{"compound": "BaV6O16", "space_group": "P-1, No. 2", "method": "r2SCAN+U", "volume [A^3/atom]": 14.9}